Computed values

Q: What does r2SCAN+rVV10 give for the (001) facet of CsSi₃P₃ (P2/m)?
A: The valence band maximum below the vacuum level is 3.76 eV.

Q: What does r²SCAN give for HeNb10Ge6 (P-31m) (no spin)?
A: The cell volume per atom is 16.1 Å^3/atom.

Q: What does r²SCAN give for Cs₂HgF₄ (I4/mmm)?
A: The vertical energy spacing from the valence band edge to the next band below is 0.17 eV, the smallest vertical gap to the next band up among states near the conduction band edge is 3.79 eV and the smallest energy separation to the next band among states near the valence band maximum is 0.09 eV.

Q: What does r²SCAN give for ZrRu₃C (Pm-3m)?
A: The E_form is -0.37 eV/atom.